NaCu2 [Fd-3m]
functional: optB88-vdW
wavenumber of the lowest-lying optical phonon at the Brillouin zone centre (negative if imaginary): 135.3 cm⁻¹

Nb4As3P [C2]
functional: PET-MAD-S 1.6+D3(BJ) (machine-learned potential)
wavenumber of the lowest-lying optical phonon at the Brillouin zone centre (negative if imaginary): 124.6 cm⁻¹

ThSb2 [P4/nmm], -0.75% biaxial strain in the (110) plane
functional: r2SCAN
wavenumber of the lowest-lying optical phonon at the Brillouin zone centre (negative if imaginary): 48.68 cm⁻¹

cubic perovskite SrZrO3
functional: PBEsol
remark: doubtful
wavenumber of the lowest-lying optical phonon at the Brillouin zone centre (negative if imaginary): -83.98 cm⁻¹